DFT results

According to rev-vdW-DF2, Al(CH3)2Cl* on Al/Co-terminated CoAl(110) precovered with 6.6 CO/nm² (0.91 nm² cell) has a d(Cl_ads–Al_surf), shortest of 2.46 Å, a longest Al-C bond length in the adsorbate of 1.95 Å and an adsorbate Al–Cl bond length of 2.34 Å.